At the a collision-limit estimate on r2SCAN-D4//PBE0-D3(BJ) level, the gas-phase reaction Mo(NtBu)2Br2 → Mo(NtBu)2Br + Br (remark: not checked against measurements) shows an upper bound on log10(k∞/s⁻¹) at 200 °C of -22.2, an upper bound on log10(k∞/s⁻¹) at 300 °C of -15.3 and an upper bound on log10(k∞/s⁻¹) at 400 °C of -10.4.
At the harmonic transition-state theory on r2SCAN+rVV10//rev-vdW-DF2 level, the elementary step CH<sub>3</sub>OH* + * → CH<sub>3</sub>* + OH* on Mo(321) (remark: the same calculation in rev-vdW-DF2 missed its lab check on barriers) shows a log10 k<sub>fwd</sub> (s⁻¹) at 200 °C of 6.5, a log10 k<sub>fwd</sub> (s⁻¹) at 300 °C of 7.8, a log10 k<sub>fwd</sub> (s⁻¹) at 400 °C of 8.8, a lg(k<sub>rev</sub>/s⁻¹) at 300 °C, site-normalised, unit coverages of -15.4 and a log10 of the probability of reaction per surface impingement from the gas at 300 °C of 0.0.
At the rev-vdW-DF2 level, the reaction Rh(acac)(cod)* + H* → Rh(cod)* + Hacac* on Rh(111) (Hacac: acetylacetone (enol), acac: acetylacetonate, cod: 1,5-cyclooctadiene) (remark: this method puts whole depositions too far uphill) shows an energy of reaction with all species adsorbed separately of 0.12 eV.
At the r2SCAN ΔSCF level, an O atom (neighbours Zn at 1.89 Å (which has 4 O), In at 2.07 Å (4 O), In at 2.15 Å (6 O); 2.56 Å from the defect) at interstitial H (charge -1; as H on metal; nearest metals In at 1.8 Å, In at 2.0 Å, Ga at 2.8 Å, Zn at 3.3 Å and Zn at 3.4 Å) in amorphous mixed oxide of indium, gallium and zinc in the atomic proportions 4:2:3 (remark: not checked against measurements; a learned potential made the glass; usually not the lowest form at this charge; includes a lasting rearrangement of the glass; without the cell's charged background, about 0.2 eV higher per unit of positive charge) shows an O 1s core-level binding energy shift relative to the O average in the defect-free film of -0.40 eV.
According to HSE06 on r2SCAN geometries, a Ga atom (neighbours O at 1.87, 1.90 and 1.92 Å; nearest metal Ga at 2.81 Å; 1.77 Å from the defect) with the most spin in its sphere at an O vacancy (charge +1; the missing O was bonded to 1 Ga and 2 Zn; nearest metals Ga at 1.8 Å, Zn at 2.6 Å, Zn at 2.8 Å, In at 3.0 Å and Ga at 3.7 Å) in low-density amorphous InGaZnO<sub>4</sub> (4.75 g/cm³) (remark: not checked against measurements; a learned potential made the glass; this method's Ga and In couplings were 30 to 70% too small in two measured radicals; the isotropic part lacks core polarization; this form is never the stable one in HSE06) has a ⁶⁹Ga Fermi-contact hyperfine constant of 3039 MHz, a ⁶⁹Ga hyperfine tensor principal component with the smallest absolute value of 2962 MHz, an intermediate-magnitude ⁶⁹Ga A-tensor principal component of 2964 MHz and a gallium-69 principal hyperfine parameter A of largest magnitude of 3189 MHz.
At the PBEsol level, the band of the Ge-H stretch of GeH bonded to Si (one mode per cell) at the reacting site after the step GeH3* → GeH* + H2(g) (at two bonded surface atoms (Si-GeH3 and Si-H)) on otherwise H-covered Si(110) (1.3 nm² cell) (remark: the product may have lower forms) shows a ⟨d⟩ of the stretching bonds of 1.592 Å.
According to ωB97M-V/SMD//B3LYP-D4, the first intermediate in the aqueous cleavage of the Hf-O bond of Hf(OH)3-OTi(OH)3 (a cluster model of doped or mixed HfO2) by F⁻ (3 further explicit waters, etchant at 1 mol/L, a path on which the metal first binds the new group; at this point: with the bond whole and a new group other than water on the metal) has a Hf-O Wiberg bond order (bond to the leaving group) of 0.61, an IAO-derived charge of the hafnium center of 1.72 e, an IAO partial charge of the leaving oxygen atom of -0.77 e and a Hf–F Wiberg index for the newly created bond of 0.62.
At the LAK on r2SCAN geometries level, an O atom (bonded to 1 In and 2 Ga; 2.89 Å from the defect) at an O vacancy (charge +2; the missing O was bonded to 2 Ga and 1 Zn; nearest metals Zn at 2.2 Å, Ga at 2.3 Å, Ga at 2.3 Å, Ga at 3.0 Å and Ga at 3.2 Å) in amorphous In-Ga-Zn oxide (In:Ga:Zn = 1:2:1) (remark: such values missed their lab check; a learned potential made the glass) shows a C_Q(¹⁷O) of 5.97 MHz.
At the r2SCAN+rVV10 level, α-quartz SiO<sub>2</sub>(0001) (9.7 geminal silanols per nm²) with adsorbed O<sub>2</sub> (not dissociated, surface concentration 0.70E14 cm-2) shows a total Bader charge summed over the adsorbate atoms, net of nuclear charge of -0.01 e, a vacuum level shift ΔE<sub>vac</sub> due to adsorption of -0.03 eV and a modulus of the adsorbate's Hirshfeld-projected spin magnetic moment of 1.98 μB.
According to r2SCAN+rVV10, monoclinic (P21/c) HfO2 with La on 6.25% of the cation sites and Nb on 6.25% of the cation sites (clamped to the polar phase's (001) plane at 0% biaxial strain, in its own lowest orientation, one quasi-random Hf28La2Nb2O64 cell) has an ECN(La) of 6.7, a d<sub>mean</sub>(La), bond length of 2.346 Å, an ECN(Hf) of 6.7, a d<sub>mean</sub>(Hf), bond length of 2.128 Å, an ECN(Nb) of 6.4 and a d<sub>mean</sub>(Nb), bond length of 2.042 Å.
At the binary-encounter-Bethe (BEB) theory on Hartree-Fock orbitals with an ωB97M-V threshold level, gaseous Rh(acac) (name: (acetylacetonato)rhodium) (remark: not checked against measurements; Hartree-Fock's electronic state may differ from DFT's; a ground state's spin is unsure; spin-contaminated) shows a total ionization cross section at an incident electron energy of 8 eV of 0.202 Å², a total ionization cross section at an incident electron energy of 10 eV of 0.779 Å², a total ionization cross section at an incident electron energy of 12 eV of 1.81 Å², a total ionization cross section at an incident electron energy of 15 eV of 3.63 Å², a total ionization cross section at an incident electron energy of 20 eV of 7.63 Å² and a total ionization cross section at an incident electron energy of 30 eV of 13.7 Å².
According to transition-state theory on r2SCAN-D4//PBE0-D3(BJ) with Lindemann falloff, the gas-phase reaction Al(CH3CH(CH3)O)(N(CH3)2)2 → AlH(N(CH3)2)2 + CH3C(CH3)O (remark: the same calculation in ωB97M-V missed its lab check on main-group rates; the saddle lies below the separated products) has a log10 k (s⁻¹) at 300 °C in 100 Pa N<sub>2</sub> of 0.6.
At the ωB97M-V//ωB97X-D3(BJ) level, gaseous Hf(NMe2)2(OiPr) (name: bis(dimethylamido)(isopropoxo)hafnium) shows a proportion of Hf 5d character in the extra electron's orbital in the optimised anion structure of 44 %, a proportion of Hf 6s character in the extra electron's orbital in the optimised anion structure of 42 %, an excess-electron MO fraction outside the free atoms' occupied AO shells (optimized anion) of 8 % and an RMS radius of the excess-electron orbital in the relaxed anion of 2.4 Å.
At the r²SCAN level, the 8 Ga atoms in amorphous mixed oxide of indium, gallium and zinc in the atomic proportions 5:1:3 (quenched sample no. 3, free of defects) (remark: not checked against measurements; a learned potential made the glass) shows a site-to-site standard deviation of the initial-state gallium 1s core-level shift of 0.22 eV, a lowest Ga 1s binding energy relative to the mean over Ga atoms (initial state) of -0.43 eV and a most positive initial-state Ga 1s chemical shift from the average binding energy of these gallium atoms of 0.24 eV.
According to r²SCAN, an extra cesium atom in CH<sub>2</sub>-bridged organosilicate glass (SiCOH) with a CH<sub>2</sub> bridge fraction of 0.25 (defect charge +1, energetically preferred site of each cell, arithmetic mean over cells) (remark: this method missed its lab check; the glass is a bond-switching model) has a distance from Cs to its nearest neighbor of 3.00 Å.
At the PBE0-D3(BJ)//ωB97X-D3(BJ) level, the reactant complex of the gas-phase addition MoOCl4 + N2H4 → Mo(NH2NH)(OH)Cl4 (singlet) (remark: not checked against measurements) shows a ΔH(298 K) relative to separated reactants of -89.2 kJ/mol.